First-principles data

We ran r2SCAN on an O atom (bonded to 1 Ga and 2 Zn; 3.84 Å from the defect) at interstitial H (charge -1; as H on metal; nearest metals Zn at 1.6 Å, Ga at 1.8 Å, Zn at 2.4 Å, Ga at 3.0 Å and Zn at 3.1 Å) in non-crystalline Ga-Zn oxide of metal composition Ga:Zn = 1:1 (remark: such values missed their lab check; a learned potential made the glass; usually not the lowest form at this charge; the sign means little, as η is near 1) and found that its ¹⁷O quadrupolar coupling constant C_Q is 3.64 MHz and its quadrupolar asymmetry parameter η_Q is 0.99.
When an O atom (bonded to 2 In and 1 Ga at 1.84 to 2.25 Å) in amorphous In-Ga-Zn oxide (In:Ga:Zn = 2:1:2) (defect-free, quenched sample 5) is calculated with r2SCAN with semicore states (remark: such values missed their lab check; a learned potential made the glass), the ¹⁷O quadrupolar coupling constant C_Q is 4.58 MHz.
When the reaction Hf(OCH3)2* + F* + CH3OH(g) → Hf(OCH3)3* + HF(g) at the added Hf atom (originally bonded to 6 F) on HfF4(100) plus one HfF4 unit (1.52 nm² cell) is calculated with rev-vdW-DF2//r2SCAN+rVV10 (remark: not checked against measurements), the ΔE_rxn for the ligand-uptake step is 0.02 eV.
When electron-impact ion-pair formation from gas-phase HfCl3(OAc) giving HfCl2(OAc)⁺ and Cl⁻ is calculated with CCSD(T)//ωB97X-D3(BJ) (remark: not checked against measurements), the thermochemical reaction threshold ΔE(0 K) is 8.04 eV.
We ran ωB97M-V//ωB97X-D3(BJ) on the gas-phase protolysis SiH2Cl2 + CH3CH2OH → SiHCl2OCH2CH3 + H2 and found that its κ_Eck at 100 °C for the highest-lying TS is 4.1, its κ_Eck at 200 °C for the highest-lying TS is 2.2, its κ_Eck at 300 °C for the highest-lying TS is 1.7 and its κ_Eck at 400 °C for the highest-lying TS is 1.4.
When a hydrogen–hydrogen defect pair (H_{i}–H_{i}) in alpha-quartz germanium dioxide (charge +1, spin 1/2, about C1 symmetry, nucleus: Ge with 4 O at 1.73 to 1.74 Å, 3.3 Å from the atom with the most spin) is calculated with DD-PBE0 on HSE06 geometries (remark: this charge is never the stable one; the isotropic part lacks core polarization), the ⁷³Ge isotropic HF parameter a is -28.0 MHz and the ⁷³Ge dipolar hyperfine constant T (A∥ = a_iso + 2T) is -1.21 MHz.
When the gas-phase dissociative ionization e⁻ + InMe3(SMe2) → InMe3⁺ + Me2S + 2 e⁻ is calculated with CCSD(T)//ωB97X-D3(BJ) (remark: not checked against measurements), the thermochemical reaction threshold ΔE(0 K) is 8.66 eV.
When substitutional arsenic on the sulfur site (AsS) in ordered ZnSe0.25S0.75 (P-43m) (an ordered alloy) is calculated with HSE06, the shortest As–Se bond length, q = +2 is 2.43 Å, the As displacement from the ideal lattice site, charge state +2 is 0.75 Å, the shortest As–Zn bond length, q = +1 is 2.52 Å, the As displacement from the ideal lattice site, charge state +1 is 0.01 Å, the shortest As–Zn bond length, q = 0 is 2.39 Å and the As displacement from the ideal lattice site, charge state 0 is 0.08 Å.
We ran HISS on O_i near the a-HfO2/a-In2O3 interface (3.0 Å into the amorphous HfO2 from interface 2, bonded to 3 Hf + 1 O at charge 0, bonded to 3 Hf at charge -2) (remark: one site in one model; a metastable level in HSE06; the same calculation in HSE06 missed its lab check) and found that its E(0/-1) − E_V, with E_V of amorphous In2O3 is 2.76 eV and its E(-1/-2) − E_V, with E_V of amorphous In2O3 is 1.68 eV.
When the reaction H2 → H* + H* (dissociative adsorption) on adsorbate-free α-quartz SiO2(0001) slab capped by siloxane linkages (1.44 nm² cell) is calculated with HSE06-D3(BJ)//r2SCAN+rVV10 (remark: another bond may react more easily; may be largely strain; one edge is a state of the slab's back), the calculated E_gap (thin slab, incl. surface states, products adsorbed) is 7.05 eV.
We ran RPBE//rev-vdW-DF2 on the reaction Ru(cymene)(chd)* + O* → Ru(chd)* + cyclo[C(CH(CH3)2)CHCHC(CH3)(O)CHCH]* on Ru(10-15) precovered with 5.9 O per nm² (1.69 nm² cell, chd: 1,3-cyclohexadiene, cymene: p-cymene) (remark: the layer rearranges into a higher form than its reference, and a lower one may exist; the search may have missed a lower arrangement of the layer; an earlier saddle may be higher; the clean surface's cell may differ in width) and found that its difference in gas-referenced transition-state energy between the covered and clean surfaces (covered − clean) is 2.49 eV.
We ran rev-vdW-DF2 on Mo(acac)2 adsorbed on Mo(111) (acac: acetylacetonate) and found that its shortest bond from adsorbate Mo to surface Mo is 2.53 Å, its shortest adsorbate-to-substrate C–Mo bond distance is 2.24 Å, its shortest adsorbate-to-substrate O–Mo bond distance is 1.95 Å, its maximum C-C bond length within the adsorbate is 1.52 Å, its max. Mo-O bond length (adsorbate) is 2.25 Å and its max. C-O bond length (adsorbate) is 1.40 Å.
We ran r2SCAN with half a core hole on a hydroxyl's O at interstitial H (charge +1) in low-density a-InGaZnO4 model with ρ = 5.24 g·cm⁻³ (remark: such values missed their lab check; a learned potential made the glass; some sites aren't minima in HSE06; some sites include a lasting rearrangement of the glass) and found that its site-matched ΔE_c of the O K edge relative to the pristine host, averaged over 3 sites bonded to 3 Zn is 1.55 eV.
When RuCl2(CO)3* → RuCl(CO)3* + Cl* on CsCl-type RuSi(110), Ru/Si termination, 3.1 N(CH3)2 per nm² precoverage (0.97 nm² cell) is calculated with RPBE//rev-vdW-DF2 (remark: the barrier may be too high, as the path starts above the reactants' lowest state; the surface itself rearranges), the apparent activation energy relative to the gas-phase reactant is 0.87 eV and the difference in gas-referenced transition-state energy between the covered and clean surfaces (covered − clean) is 1.86 eV.
When substitutional palladium on the hafnium site (PdHf) in monoclinic hafnium oxide (P21/c) (charge -1, spin 1/2, about C1 symmetry, nucleus: O with 3 Hf at 2.07 to 2.18 Å and 1 Pd at 2.24 Å, 2.24 Å from the atom with the most spin) is calculated with PBEsol on HSE06 geometries, the ¹⁷O A_iso is -67.3 MHz, the ¹⁷O anisotropic hfi parameter (A∥ − a)/2 is -16.5 MHz, the electric quadrupole interaction constant eQV_zz/h of O-17 is -2.36 MHz and the net unpaired spin inside the atomic Voronoi polyhedron is 0.112 electrons.
When one H2O molecule in GeS2 (amorphous) (at one cell's bottleneck, centred 2.45 Å from the nearest atom of the undisturbed glass, closest contact H to S 2.22 Å, at the transition state) is calculated with r2SCAN+rVV10 (remark: a learned potential made the glass), the guest harm. vib. freq. (highest, glass fixed) is 3730 cm^-1, the 2nd highest harmonic frequency of the guest (host atoms fixed) is 3570 cm^-1, the rigid-host harmonic frequency ω of guest mode 3 (in descending order of frequency) is 1590 cm^-1, the 4th highest guest harmonic frequency in the frozen-host approximation is 490 cm^-1, the 5th highest guest harmonic frequency in the frozen-host approximation is 390 cm^-1 and the 6th highest guest harmonic frequency in the frozen-host approximation is 340 cm^-1.
We ran LDA on Sn-alloyed polar Pca2₁ ZrO2 with Sn on 6.25% of cation sites ((111) film at -2% biaxial strain, one quasi-random Zr30Sn2O64 cell, uniform polarization reversal through the tetragonal structure) (remark: not checked against measurements) and found that its ferroelectric switching energy barrier is 33.1 meV per formula unit, its ΔE between final and initial polarization states, E_final − E_initial, with dopants kept on their original sites is -2.9 meV per formula unit and its P_s along c (ΔP/2) is 59.2 μC cm⁻².
When a zero-bias junction of FE HfO2(001) (Pca2_1) with Ti-terminated TiN(111) on both sides (8 cation planes thick, rock-salt TiN strained to fit the film, abrupt single-domain model, polarization counted from cubic fluorite, with 1/2 F added for each outermost cation at its top interface, polarized away from the top interface) is calculated with PBEsol with a finer k-mesh on r2SCAN+rVV10 geometries (remark: the same calculation in HSE06 missed its lab check), the conduction-band offset from the electrode Fermi level (P away from the interface) is 1.13 eV, the electron barrier Φ_e at the interface with positive bound polarization charge is 1.11 eV, the p-type Schottky barrier with polarisation pointing away from the interface is 3.26 eV and the depth of the valence-band maximum below the electrode Fermi level (P toward the interface) is 3.28 eV.
We ran PBEsol with spin–orbit coupling + Landauer transport on the fcc Ag(111) / bcc W(110) junction (listed from the bottom up, matched at 14:15 surface cells, strained by up to 1.6%, close-packed rows parallel) (remark: the same calculation in r2SCAN missed its lab check; an idealized interface) and found that its RA is 3.41 fΩ m², its mean electron reflectivity seen from the lower Ag is 75.1 %, its average probability that an electron coming from the upper W is reflected is 71.5 % and its ballistic Landauer conductance per unit area is 0.2148 ×10¹⁵ S/m².
We ran HSE06 (relaxed in HSE06) on H interstitial in 4:1:1 (In:Ga:Sn) amorphous In-Ga-Sn oxide (mean over sites) (remark: a learned potential made the glass; probably too shallow; leaves out levels buried in the valence band, so may be too shallow) and found that its E_KS(H, occupied) − E_C at charge state -1 is -1.71 eV.
We ran r2SCAN+rVV10 on a single Ni adatom on Au(111) under 1.5% of biaxial compression (remark: this method missed its lab check on metal adatoms) and found that its adsorption energy referenced to the isolated gas-phase atom (negative if bound) is -2.986 eV.
When an O atom (bonded to 2 Ga and 2 Zn; to 1 Ga and 2 Zn without the defect; 2.67 Å from the defect) at interstitial H (charge -1; as a hydroxyl; nearest metals Zn at 2.3 Å, Zn at 2.4 Å, Zn at 2.6 Å, Zn at 2.7 Å and Ga at 3.0 Å) in non-crystalline Ga-Zn oxide of metal composition Ga:Zn = 1:2 is calculated with r2SCAN (remark: not checked against measurements; a learned potential made the glass; metals trap two of the electrons, and in HSE06 such forms are almost never as stable as charge +1; includes a lasting rearrangement of the glass; without the cell's charged background, about 0.2 eV higher per unit of positive charge; with the core hole its sign may differ), the initial-state O 1s core-level binding energy shift relative to the O average in the defect-free film is 0.09 eV and the ΔE_B(O 1s, initial state) with respect to the same site in the defect-free cell is 0.49 eV.
When a Ga atom (bonded to 5 O; 3.73 Å from the defect) at interstitial H (charge -1; as H on metal; nearest metals Ga at 1.6 Å, Zn at 2.7 Å, Ga at 3.1 Å, Ga at 3.2 Å and Zn at 3.3 Å) in amorphous InGaZnO_x (In/Ga/Zn molar ratio 1/4/1) is calculated with HSE06 on r2SCAN geometries (remark: such values missed their lab check; a learned potential made the glass; usually not the lowest form at this charge), the NQCC C_Q for Ga-71 is 16.8 MHz.
When an yttrium–zirconium defect pair (YLa–ZrLa) in hexagonal lanthanum oxide (charge 0, spin 1/2, about Cs symmetry, nucleus: Zr with 5 O at 2.06 to 2.13 Å, part of the defect and with the most spin) is calculated with HSE06 (remark: this charge is never the stable one; the isotropic part is numerically unsure by about 3 MHz; the isotropic part lacks core polarization), the ⁹¹Zr isotropic hyperfine coupling constant is -0.09 MHz.
We ran PBE0-D3(BJ)/SMD//B3LYP-D4 on the Ge(GeH3)2(OH)-GeH3 + H2SO5 reaction in water (Ge–Ge bond oxidation, Ge cluster model) (3 further explicit waters, etchant at 1 mol/L, its parts already together, one-step oxidation) (remark: this method missed its lab check; B3LYP-D4 and ωB97M-V disagree, so the saddle may be misplaced; ωB97M-V's barriers for Ge and SiGe are far above those from measured etch rates) and found that its free energy of activation ΔG_act (25 °C, max. rise from reactants or any prior minimum) is 84.5 kJ mol⁻¹ and its log10(k_Eyring/s⁻¹) per bond at 25 °C with 1 mol/L pre-associated etchant is -2.0.
When a Ga atom (bonded to 5 O at 1.83 to 2.17 Å; 3.6 Å from the defect's centre; 0.2 Å into the β-Ga2O3 from the interface) at interstitial H (charge +1; 0.5 Å into the amorphous Al2O3 from the interface) in a stack of amorphous Al2O3 on (-201) β-Ga2O3 is calculated with HSE06 ΔSCF (remark: atoms' shifts narrowly missed their lab check; one small model of the interface; the glass has partly ordered), the ΔE_B(Ga 2p) relative to the same atom in the defect-free system is 0.33 eV.
When H diffusion along the coincidence interface of Mo(110) with bcc Ta(110) (matched at 9:8 surface cells, rotated by 19.5°, Ta strained by 1.1% and 1.1%) is calculated with r2SCAN (remark: this method missed its lab check; an idealized interface; an atom of the conductor has entered the other material), the energy of H in the substitutional position above its ground-state configuration there is 1.21 eV.
We ran HSE06 on substitutional platinum on the indium site (PtIn) in zinc-blende indium phosphide (F-43m) (in its lowest form at each charge) (remark: the spin is unsure) and found that its acceptor ionization energy (−/0) is 0.85 eV, its pressure derivative of the (0/-1) level position above the valence-band maximum is -5 meV/GPa and its pressure dependence of the (0/-1) level depth below E_C, d(E_C − E_T)/dP is 94 meV/GPa.
We ran RPBE//rev-vdW-DF2 on the reaction Al(N(CH3)2)3* → Al(N(CH3)2)2* + N(CH3)2* on Al-terminated θ-CuAl2(001) precovered with 15.9 Al per nm² (1.83 nm² cell) (remark: the surface itself rearranges) and found that its apparent activation energy relative to the gas-phase reactant is -0.60 eV and its difference in gas-referenced transition-state energy between the covered and clean surfaces (covered − clean) is -0.13 eV.
We ran harmonic transition-state theory on optB88-vdW//rev-vdW-DF2 on the reaction RhCl3* → RhCl2* + Cl* on Rh(111) precovered with 9.9 Si per nm² (1.01 nm² cell) (remark: the same calculation in rev-vdW-DF2 missed its lab check on clean surfaces' barriers; a bond is so stretched that an adsorbate may be little more than its pieces; it may split as it lands; may be too fast, as any rise to the separated fragments isn't counted) and found that its base-10 logarithm of the forward reaction rate constant in s⁻¹ at 200 °C is 9.8, its base-10 logarithm of the forward reaction rate constant in s⁻¹ at 300 °C is 10.3 and its base-10 logarithm of the forward reaction rate constant in s⁻¹ at 400 °C is 10.6.
When an O atom (in C2H6AlO; bonded to H and Al) of the adsorbed product of the step O-AlEt2* + H2O → O-AlEt(OH)* + C2H6 (earlier: AlEt3 monomer binds at O-H and loses Et as C2H6) on Ta2O5 (amorphous, 4.7 surface OH per nm²) (coverage 0.79 per nm²) is calculated with r2SCAN ΔSCF on r2SCAN+rVV10 geometries (remark: its lab check passed, but had no case like this; one small patch, and a learned potential made the glass; the surface is metastable, as it has a lower form; the product may have lower forms), the O 1s BE (vs. E_vac of the adsorbate-free surface, one-point calibration to experiment) is 535.12 eV, the O 1s relative binding energy (substrate line set to zero) is -0.11 eV, the initial-state contribution to the O 1s core-level shift relative to the substrate peak is -2.05 eV and the final-state relaxation term in BE(O 1s) − BE(substrate O 1s) is 1.94 eV.
We ran RPBE on rescaled r2SCAN geometries on a substrate-free layer, 1.04 nm thick, parallel to the (0001) plane of Al3Pt2 (P-3m1) (10 atomic layers, both faces Al-terminated and cut 0.97 Å above the next Pt layer) and found that its density of states at the Fermi level is 0.225 states/(eV atom).